Se_Cl in halite (NaCl) (1 in 16) was studied in DFT-r2SCAN, where its total spin magnetic moment of the cell equals 0.998 μB and its highest spin magnetic moment among all atomic sites equals 0.486 μB. Within PET-OMat-S (machine-learned potential), B12AsP (space group R3m, #160) is found to have a formation energy per atom of -0.20 eV/atom. Neutral V_Si (site 1 of 3) in Si6GeC5 (space group P31m, #157) (36-atom cell) was studied in DFT-r2SCAN, where its mean radial shift ⟨Δr⟩ of the defect's first neighbours (negative if inward) equals 0.060 angstrom and its maximum atomic displacement in the host lattice equals 1.828 angstrom. Within DFT-r2SCAN, Ga3AlAs2P2 (space group Cm, #8) is found to have a formation energy per atom of -0.54 eV/atom. The (010) surface of Hf4CN3 (space group C2/m) (4.8 Å film) was studied in PET-OMat-S (machine-learned potential), where its specific surface energy equals 2.84 J/m². Within DFT (LDA), neutral Pd_Ga (9-fold site) in PdGa5 (space group I4/mcm, #140) (48-atom cell, Ga-rich) (remark: doubtful: it includes the strain energy of another functional's geometry) is found to have a ΔE_f of 1.02 eV. Cd8S4TeSe3 (space group P3m1) was studied in Stillinger-Weber (force field), where its Debye characteristic temperature from elastic data equals 276.1 K. Experiment gives BN (phase not stated) a formation enthalpy of -254.4 kJ/mol, or -1.318 eV/atom (298 K). Within DFT-r2SCAN, BN (space group Fmm2, #42) (remark: doubtful: it includes the strain energy of another functional's geometry) is found to have a formation energy per atom of -1.42 eV/atom.